Simulation summary

PBEsol gives Ti2In2N in R-3m an elastic stiffness constant C33 of 238.2 GPa, an elastic stiffness constant C44 of 49.37 GPa, a VRH Poisson's ratio of 0.285, a polycrystalline longitudinal sound velocity of 5.249 km/s, an aggregate shear-wave velocity VS of 2.879 km/s and a ΘD (elastic) of 378.1 K. PBEsol+D4 gives AgSbF4 in P4/mmm an elastic stiffness constant C33 of 115.4 GPa, an elastic stiffness constant C44 of 16.28 GPa, a VRH Poisson's ratio of 0.366, a polycrystalline longitudinal sound velocity of 4.507 km/s, an aggregate shear-wave velocity VS of 2.070 km/s and a ΘD (elastic) of 286.1 K. PBEsol predicts that RbAgPbF6 in P312 has an elastic stiffness constant C33 of 18.72 GPa, an elastic stiffness constant C44 of 9.44 GPa, a VRH Poisson's ratio of 0.355, a polycrystalline longitudinal sound velocity of 2.531 km/s, an aggregate shear-wave velocity VS of 1.201 km/s and a ΘD (elastic) of 146.9 K. PBEsol gives Ta3NbRh4 in I4/mmm an elastic stiffness constant C33 of 426.9 GPa, an elastic stiffness constant C44 of 123.0 GPa, a VRH Poisson's ratio of 0.335, a polycrystalline longitudinal sound velocity of 5.210 km/s, an aggregate shear-wave velocity VS of 2.594 km/s and a ΘD (elastic) of 348.6 K. HSE06 gives BaSc2AgZn in I4mm an elastic stiffness constant C33 of 42.08 GPa, an elastic stiffness constant C44 of 12.98 GPa, a VRH Poisson's ratio of 0.328, a polycrystalline longitudinal sound velocity of 3.460 km/s, an aggregate shear-wave velocity VS of 1.750 km/s and a ΘD (elastic) of 192.8 K. rVV10 gives W2TiMoTe8 in P-6m2 an elastic stiffness constant C33 of 47.18 GPa, an elastic stiffness constant C44 of 13.99 GPa and a VRH Poisson's ratio of 0.255. PBEsol gives Sr4AsBiO in I4mm an elastic stiffness constant C33 of 73.39 GPa, an elastic stiffness constant C44 of 25.21 GPa, a VRH Poisson's ratio of 0.230, a polycrystalline longitudinal sound velocity of 3.899 km/s, an aggregate shear-wave velocity VS of 2.309 km/s and a ΘD (elastic) of 247.8 K. PBEsol gives YNiZnSi2 in I-4m2 an elastic stiffness constant C33 of 234.1 GPa, an elastic stiffness constant C44 of 94.52 GPa, a VRH Poisson's ratio of 0.244, a polycrystalline longitudinal sound velocity of 6.342 km/s, an aggregate shear-wave velocity VS of 3.690 km/s and a ΘD (elastic) of 490.5 K.